Q: What does LAK with a full core hole on r2SCAN geometries give for an O atom (neighbours Zn at 1.92 Å (which has 4 O), Zn at 2.08 Å (4 O), In at 2.16 Å (5 O), In at 2.28 Å (5 O); 3.24 Å from the defect) at an O vacancy (charge +2; the missing O was bonded to 1 In, 1 Ga and 1 Zn; nearest metals In at 2.6 Å, Zn at 2.7 Å, Zn at 2.8 Å, Ga at 2.9 Å and In at 3.1 Å) in amorphous InGaZnO4 generated with a cooling rate of 270 K/ps (remark: such values missed their lab check; a learned potential made the glass; includes a lasting rearrangement of the glass)?
A: The oxygen K-edge absorption threshold shift ΔE relative to the same atom in the absence of the defect is 0.32 eV and the defect-induced shift of the same atom's O K-edge absorption centroid is -0.13 eV.

Task: estimate the r2SCAN with a full core hole result for an O atom (neighbours Ga at 1.92 Å (which has 4 O), Ga at 1.99 Å (5 O), In at 2.29 Å (5 O), In at 2.49 Å (5 O); 2.53 Å from the defect) at an O vacancy (charge +2; the missing O was bonded to 2 In and 2 Ga; nearest metals Ga at 2.1 Å, In at 2.3 Å, Ga at 2.4 Å, In at 2.7 Å and Ga at 3.3 Å) in amorphous In-Ga-Zn-O (In:Ga:Zn = 2:3:1) (remark: such values missed their lab check; a learned potential made the glass).
Answer: oxygen K-edge absorption threshold shift ΔE relative to the same atom in the absence of the defect 0.19 eV and defect-induced shift of the same atom's O K-edge absorption centroid -0.23 eV

Task: estimate the r2SCAN with half a core hole result for the O atom (of those within 4 Å) whose 1s level changes most at an O vacancy (charge 0) in a-InZnO (In:Zn = 1:3) (remark: such values missed their lab check; a learned potential made the glass; most sites may ionize in a larger cell; some sites aren't minima in HSE06; some sites include a lasting rearrangement of the glass).
Answer: chemical shift of the O K absorption edge onset relative to the same atom with no defect (top of the range over 27 sites) 0.27 eV, standard deviation (1σ) of the O K-edge absorption onset shift over 27 sites 0.32 eV, mean shift of the O K-edge absorption onset for the 3 sites coordinated by 2 In and 2 Zn, relative to the same atom in the defect-free structure -0.50 eV, mean shift of the O K-edge absorption onset for the 4 sites coordinated by 3 In and 1 Zn, relative to the same atom in the defect-free structure -0.52 eV, mean shift of the O K-edge absorption onset for the 11 sites coordinated by 1 In and 3 Zn, relative to the same atom in the defect-free structure -0.29 eV and per-atom defect-induced shift of the O K-edge onset, averaged over the 7 O sites coordinated by 4 Zn -0.21 eV

Q: What does r2SCAN with half a core hole give for an O atom (of a hydroxyl; neighbours Zn at 2.03 Å (which has 4 O), Ga at 2.09 Å (5 O), Zn at 2.09 Å (4 O); H at 0.973 Å; 0.97 Å from the defect) at interstitial H (charge +1; as a hydroxyl; nearest metals Ga at 2.3 Å, Zn at 2.5 Å, Zn at 2.5 Å, Ga at 2.9 Å and Ga at 3.1 Å) in a-GaZnO (Ga:Zn = 2:1) (remark: such values missed their lab check; a learned potential made the glass)?
A: The oxygen K-edge absorption threshold shift ΔE relative to the same atom in the absence of the defect is 2.12 eV and the defect-induced shift of the same atom's O K-edge absorption centroid is 1.02 eV.